First-principles data

We ran MACE-MPA-0 (machine-learned potential) on Mo1 Ni3 (No. 194) and found that its arithmetic mean of the Voigt and Reuss shear moduli is 87.54 GPa, its Hill Young's modulus E$_{H}$ is 229.9 GPa, its C$_{11}$ is 327.4 GPa, its C$_{12}$ is 144.3 GPa, its C$_{13}$ is 139.6 GPa and its C$_{33}$ is 345.4 GPa.
When Cl6 Fe1 In1 Mg1 (No. 149) is calculated with MACE-MPA-0 (machine-learned potential), the arithmetic mean of the Voigt and Reuss shear moduli is 10.38 GPa, the Hill Young's modulus E$_{H}$ is 21.62 GPa, the C$_{11}$ is 32.98 GPa, the C$_{12}$ is 8.50 GPa, the C$_{13}$ is -2.41 GPa and the C$_{33}$ is 11.56 GPa.
When ordered TaPtSi$_{0.5}$Ge$_{0.5}$ (No. 6) is calculated with MACE-MPA-0 (machine-learned potential), the arithmetic mean of the Voigt and Reuss shear moduli is 49.81 GPa, the Hill Young's modulus E$_{H}$ is 135.4 GPa, the ν$_{VRH}$ is 0.359, the longitudinal sound velocity v$_{l}$ (polycrystalline) is 3.948 km/s, the speed of sound (shear waves, polycrystal) is 1.851 km/s and the Debye temperature from elastic wave velocities is 245.0 K.
We ran SevenNet-0+D3(BJ) (machine-learned potential) on La2 S9 Sc1 Y3 (No. 156) and found that its arithmetic mean of the Voigt and Reuss shear moduli is 14.44 GPa, its Hill Young's modulus E$_{H}$ is 40.52 GPa, its C$_{11}$ is 97.88 GPa, its C$_{12}$ is 77.08 GPa, its C$_{13}$ is 61.29 GPa and its C$_{33}$ is 66.18 GPa.